Calculations on SrCu4Sn in F-43m with r²SCAN yield a lowest optical phonon at the zone centre (negative if imaginary) of 97.48 cm⁻¹.